{"formula": "clean (2×2)-reconstructed AlN(000-1) with aluminum adatoms", "case": "reaction H2(g) → H* + H* (dissociative adsorption; H goes to the Al adatom and H to the N rest atom) at an adatom and the nearest rest atom (bare Al and bare N), slab model with a 1.00 nm² lateral cell", "xc": "rev-vdW-DF2//r2SCAN+rVV10", "remark": "not checked against measurements", "E_ads of the unreacted molecule (negative = bound) [eV]": -0.12, "reaction energy from separated reactants to product [eV]": -2.39}